SCAN run on AuAg2Sn (Pmm2) (remark: doubtful: it includes the strain energy of another functional's geometry) finished: formation energy = 0.08 eV/atom
optB86b-vdW run on Mo₃Ti₄N₇ (C2/m) (remark: doubtful: it includes the strain energy of another functional's geometry) finished: formation energy = -1.32 eV/atom
GGA-PBEsol run on La₂TiGaO₆ (P4/mmm) finished: formation energy = -3.02 eV/atom
GGA-PBEsol run on La2ScAlO6 (P4/mmm) (remark: doubtful: it includes the strain energy of another functional's geometry) finished: formation energy = -3.42 eV/atom